Within GGA-PBEsol, K3AgZn2Se4 (Cm) is found to have an electron effective mass of 0.20 m_e.

Within GGA-PBEsol, Al4BSb5 (R3m) is found to have a lowest optical phonon at the zone centre (negative if imaginary) of 35.31 cm⁻¹.